First-principles data

VPdS2 [R-3m]
functional: SOGGA
density of states within about 0.2 eV of the Fermi level: 0.327 states/eV per atom
mean Fermi velocity: 4.468 10⁵ m/s